DFT results

| Formula | Symmetry | Case | Theory | Remark | Result |
|---|---|---|---|---|---|
| molybdenum phosphide | P-6m2 | Mn in solid solution, rich limits from the elemental reference phases or the onset of spontaneous vacancy formation, neglecting secondary compound phases | PBEsol on r2SCAN geometries | the same calculation in r2SCAN missed its lab check | equilibrium activation energy for diffusion by the Mo vacancy mechanism, relative to its most stable site (Mo-rich limit) 6.27 eV; activation energy for Mo-vacancy-mediated diffusion at equilibrium under P-rich conditions, referenced to the most stable site 4.75 eV |
| Mo3Si | Pm-3n | dissolved Fe, rich limits set by the pure elements or spontaneous vacancies, ignoring other compounds | r²SCAN | this method missed its lab check; this route is in doubt | equilibrium activation energy for diffusion by the Mo vacancy mechanism, relative to its most stable site (Mo-rich limit) 5.23 eV; activation energy for Mo-vacancy-mediated diffusion at equilibrium under Si-rich conditions, referenced to the most stable site 4.06 eV |
| Mo3Al | Pm-3n | dissolved La, rich limits set by the pure elements or spontaneous vacancies, ignoring other compounds | RPBE on r2SCAN geometries | the same calculation in r2SCAN missed its lab check | equilibrium activation energy for diffusion by the Mo vacancy mechanism, relative to its most stable site (Mo-rich limit) 5.21 eV; activation energy for Mo-vacancy-mediated diffusion at equilibrium under Al-rich conditions, referenced to the most stable site 4.90 eV |